Q: What does a mean-field microkinetic model on rev-vdW-DF2 (worse than guessing on published processes) give for Pt thermal ALD process Pt(CH2CHCH2)2/O2/NH3 on Pt(111) (doses: 10 Pa for 2 s then 100 Pa for 10 s then 100 Pa for 10 s, with 5 s purges) (remark: this model missed its lab check; the precursor already loosens a ligand as it lands; the model has no sink for the precursor's carbon, so any that stays limits growth; self-limited growth; growth that counts as self-limited may still rise with the dose)?
A: The net areal density of Pt atoms added per cycle at 300 °C is 10 atoms/nm².